Al1 N1 Nd2 O5 Ti1 [P21/m, #11] by HSE06 (remark: 4f levels left out) -> theoretical VBM–CBM gap 3.1 eV
As2 In2 Sr1 [P63/mmc, #194] by HSE06+D3 -> theoretical VBM–CBM gap 0.5 eV
C1 Si1 [Pbca, #61] by GW (G0W0@r2SCAN) -> theoretical VBM–CBM gap 3.9 eV; vs experiment: C1 Si1 (6H, P63mc): band gap = 3.0 eV (298 K)
Cu1 Mn13 Te24 Zn10 [C222, #21] by r2SCAN+rVV10 -> theoretical VBM–CBM gap 0.0 eV
ordered Mg0.25Zn0.75Se [I-42m, #121] by G0W0 with spin-orbit coupling -> theoretical VBM–CBM gap 3.1 eV
B3 BeS by r²SCAN -> theoretical VBM–CBM gap 3.6 eV; vs experiment: band gap = 5.5 eV
Ge4 Mo1 Ru1 [Cm, #8] by HSE06 -> theoretical VBM–CBM gap 0.0 eV
CsAgSe [P4/nmm] by r2SCAN+rVV10 -> theoretical VBM–CBM gap 1.2 eV